- Li4Cr2Sn3V3O16 [P1, No. 1]: r²SCAN+U mean Bader charge (Li) 0.89 e, mean Bader charge (Cr) 1.90 e, mean Bader charge (Sn) 2.51 e, mean Bader charge (V) 2.01 e, mean Bader charge (O) -1.31 e